Simulation summary

Sr4FeRuO8 (space group Cmmm) was studied in r²SCAN+U, where its effective mass of electrons equals 2.40 m₀. BaSrSnBr6 (space group P42nm) was studied in r²SCAN+rVV10, where its formation energy equals -1.8 eV atom⁻¹.